Calculated properties

compound, space group, case, theory, result
TiGeO4, I41/amd, -, MACE-MPA-0 (machine-learned potential), ΔHf -2.32 eV per atom
Hf2IrPdSi2, Pmc21, "m/n superlattice, m = 1, n = 1", HISS, theoretical Eg 0.00 eV